DFT results

silicon, C–Bi complex (C_{Si}–Bi_{Si}), charge +1, C3v symmetry, local vibrational mode: the only one, 2-fold degenerate | HSE06 at r2SCAN's lattice | harmonic vibrational frequency (64-site supercell, single k-point) 657 cm^-1
β-silicon nitride (P63/m, #176), Si–Al complex (Si_{N}–Al_{Si}), charge +4, Cs symmetry, local vibrational mode: the 3rd highest of 3, mostly of atoms other than the defect's Al, in a phonon gap | PBEsol at r2SCAN's lattice (remark: its lab check passed, but had no case like this; may lie within the host's longitudinal optical band) | harmonic vibrational wavenumber 770 cm^-1
low-cristobalite SiO2(101) (single-silanol coverage: 4.9 nm⁻²), band of the O-H stretch of hydrogen-bonded OH bonded to Si (the lower in wavenumber of 2 such; one mode per cell) at the reacting site after the step O-H* + Mo(NtBu)2(NMe2)2 → O-Mo(NtBu)2(NMe2)* + HNMe2, in-plane cell area of 1.6 nm² | r2SCAN+rVV10 (remark: such values missed their lab check in r2SCAN+rVV10; the product may have lower forms) | ω_harm 3055 cm^-1 | harmonic wavenumber after deuteration (H → D) 2237 cm^-1
bare monoclinic HfO2(-111), band of the C-H stretch of CH3 bonded to N (the 3rd highest in wavenumber of 3 such; one mode per cell) at the reacting site after the step SiMe3(NMe2) → SiMe3* + NMe2*, 1.3 nm² cell | r2SCAN+rVV10 (remark: such values missed their lab check in r2SCAN+rVV10; the product may have lower forms) | ω_harm 2784 cm^-1 | fundamental frequency in the Morse oscillator model 2652 cm^-1 | harmonic wavenumber after deuteration (H → D) 2027 cm^-1